DFT results

r²SCAN gives a (101̄0)-oriented Ba₃Au₂ surface [R3̄, no. 148] an E_vac − EF of 2.46 eV. r²SCAN predicts that a (105)-oriented alpha-ThSi2-type lanthanum digermanide surface has an E_vac − EF of 3.60 eV. r²SCAN predicts that a (110)-oriented epsilon-Fe₅Al₈ surface has an E_vac − EF of 4.37 eV. r²SCAN+rVV10 predicts that the (105) surface of SrPd2As2 [I4/mmm] has an E_vac − EF of 3.36 eV.